Simulation summary

* methylated amorphous SiO2 (a model of SiOCH), with 2.8 Si-CH3 and 1.4 OH per nm², carrying the product of O-H* + Ru(cymene)(chd) → O-Ru(cymene)(chd·H)*, H2 adsorbed, 1.45 nm² periodic slab model: rev-vdW-DF2//r2SCAN+rVV10 (remark: not checked against measurements; one patch of a glass that a learned potential made; the slab may have a lower form) molecular adsorption energy (negative if bound) -0.08 eV
* amorphous Si₃N₄, surface groups: 4.3 NH₂/nm² + 4.3 NH/nm², MoOF4 adsorbed on a full inhibitor layer of acetic acid (bound by AcOH + NH2* → C2H3O2* + NH3; 4.3 per nm²), less one molecule per cell,, 1.16 nm² periodic slab model: r2SCAN+rVV10 (remark: not checked against measurements; one patch of a glass that a learned potential made; the slab has a lower form) molecular adsorption energy (negative if bound) -1.27 eV
* bare Ru(0001), tricarbonyl(trimethylenemethane)ruthenium adsorbed on a full inhibitor layer of acetic acid (bound by AcOH → C2H3O2* + ½ H2; 7.6 per nm²), less one molecule per cell,, 1.57 nm² cell: r2SCAN+rVV10 (remark: not checked against measurements; the inhibitors move aside, over an unknown barrier) molecular adsorption energy (negative if bound) -0.47 eV
* bare W(110), Mo(CO)6 adsorbed on a full inhibitor layer of bis(dimethylamino)dimethylsilane (bound by SiMe2(NMe2)2 → SiC4H12N* + C2H6N*; 1.3 per nm²), less one molecule per cell,, 1.48 nm² cell: rev-vdW-DF2//r2SCAN+rVV10 (remark: not checked against measurements; the adsorbed molecule has taken so much charge that it has all but reacted) molecular adsorption energy (negative if bound) -4.55 eV